V_O with 2 N substituting for 2 adjacent O, near the amorphous Al₂O₃/amorphous InGa₃Zn₂O₈ interface, a-Al₂O₃ side of interface 1, d = 0.7 Å by HSE06 (remark: one site in one model; shallow levels aren't counted; the defect moves or rebonds away from this site; includes a wider rearrangement of the stack; a more oxidized form may be more stable) → stable charge with the Fermi level at the VBM of amorphous InGa3Zn2O8 6 e